{"formula": "amorphous InGaZnO4 of low density (5.53 g/cm³)", "case": "metal with a share of the trapped electrons at an O vacancy (charge 0)", "xc": "HSE06 on r2SCAN geometries", "remark": "such values missed their lab check; a learned potential made the glass; some sites may ionize in a larger cell; some sites include a lasting rearrangement of the glass", "arithmetic mean of the unsigned ⁷¹Ga quadrupole couplings C_Q (eQV_zz/h) at 22 such gallium sites [MHz]": 17.5, "minimum absolute ⁷¹Ga quadrupolar coupling constant C_Q among 22 sites where that atom is Ga [MHz]": 3.8, "maximum magnitude of C_Q(⁷¹Ga) over 22 such Ga sites [MHz]": 28.5, "1σ dispersion of the absolute quadrupole coupling constant C_Q of gallium-71 over 22 sites occupied by gallium [MHz]": 6.2}